reaction Ru(chd)* + O* → Ru(cyclo[CH2CHCHCHCHCH])* + OH* on Ru(0001), chd: 1,3-cyclohexadiene by RPBE//rev-vdW-DF2 → activation barrier from reactants adsorbed at infinite separation 1.40 eV
the reaction MoF6* + Al* → MoF5* + AlF* on Mo(111) by rev-vdW-DF2 (remark: this method missed its lab check; further bonds break past the saddle) → activation barrier from reactants adsorbed at infinite separation 0.62 eV